First-principles data

Crystal & Symmetry & Method & Result \\
\hline
V3GaH2 & Ama2, no. 40 & DFT-r2SCAN & bulk elastic modulus 181 GPa \\
TiNiH3 & Cmcm, no. 63 & DFT-r2SCAN & density 5.35 g/cm^3; ΔE vs. competing phases -11 meV per atom; cohesive energy 3.62 eV/atom; density of states at the Fermi level 0.32 per eV per atom \\